r2SCAN meta-GGA gives Ta diffusion along the Σ3 (111)[1-10] symmetric tilt grain boundary in fcc Cu (remark: this method missed its lab check) a migration barrier of the pair of substitutional Ta and a vacancy on Cu sites (along [1-10]) of 0.75 eV and a migration barrier of the pair of substitutional Ta and a vacancy on Cu sites (along [11-2]) of 0.75 eV.